Computed values

tetragonal magnesium nickel phosphide MgNiP (P4/nmm) | DFT (PBEsol) | average DOS within approximately ±0.2 eV of the Fermi level: 0.503 states/eV per atom | Hill-averaged shear modulus GH: 60.10 GPa | modulus of elasticity (Hill average): 153.4 GPa | elastic stiffness constant C11: 191.9 GPa | elastic stiffness constant C12: 60.61 GPa | elastic stiffness constant C13: 81.02 GPa
rock-salt OZr | hybrid DFT (HSE06) (remark: without LO-TO splitting) | highest optical phonon frequency at Γ: 412 cm-1